crystal  symmetry  system  theory  ideal shear strength [GPa]  shear strain at the peak stress [%]
Ta$_2$Ni$_3$Ga  P6$_3$/mmc  plane: (0 0 1), along: 2 1 0  r²SCAN  16.5  24